LiS in P-1 by TM => calculated bandgap 1.84 eV